| Compound | Case | Theory | Remark | Result |
|---|---|---|---|---|
| amidinate ligand transfer to the Ru(0001) surface (AlH2(Me-amd)* → AlH2* + Me-amd*) | Me-amd: N,N'-dimethylacetamidinate | harmonic transition-state theory on rev-vdW-DF2 | this method missed its lab check on barriers | lg(k_fwd/s⁻¹) at 200 °C 5.2; lg(k_fwd/s⁻¹) at 300 °C 6.1; lg(k_fwd/s⁻¹) at 400 °C 6.7; log10 of the reverse reaction rate per site in s⁻¹ at unit coverages and 300 °C 10.3; log10 of the reactive sticking coefficient at 300 °C 0.0 |
| splitting of surface-bound OH into hydrogen and oxygen adatoms on the (111) face of rhodium already carrying 6.0 CH3C per square nanometer | supercell area of 1.01 nm² | harmonic transition-state theory on RPBE//rev-vdW-DF2 | - | lg(k_fwd/s⁻¹) at 200 °C 3.9; lg(k_fwd/s⁻¹) at 300 °C 5.5; lg(k_fwd/s⁻¹) at 400 °C 6.6; log10 of the reverse reaction rate per site in s⁻¹ at unit coverages and 300 °C 4.1 |
| surface reaction MoO(OH)I2(ads) + H(ads) → MoOI2(ads) + H2O(ads) on Mo(111) | - | harmonic transition-state theory on RPBE//rev-vdW-DF2 | the barrier may be far too high, as the path may not begin at the reactant's lowest pose; probably too high; only an estimate, as no saddle converged | log10 of the forward rate constant in site⁻¹ s⁻¹ at 200 °C and unit coverages -12.4; log10 of the forward rate constant in site⁻¹ s⁻¹ at 300 °C and unit coverages -7.8; log10 of the forward rate constant in site⁻¹ s⁻¹ at 400 °C and unit coverages -4.5 |
| COOH* → CO2* + H* on Ir(111) | - | harmonic transition-state theory on r2SCAN+rVV10//rev-vdW-DF2 | the same calculation in rev-vdW-DF2 missed its lab check on barriers | lg(k_fwd/s⁻¹) at 200 °C 3.1; lg(k_fwd/s⁻¹) at 300 °C 4.8; lg(k_fwd/s⁻¹) at 400 °C 6.0; log10 of the reverse reaction rate per site in s⁻¹ at unit coverages and 300 °C 4.5 |